First-principles data

compound & symmetry & case & method & volume [Å³ per atom] \\
\hline
YSc4InN6 & Cm & -1.5% uniaxial strain along [010] & PET-OMAD-S+D3(BJ) (machine-learned potential) & 11.5 \\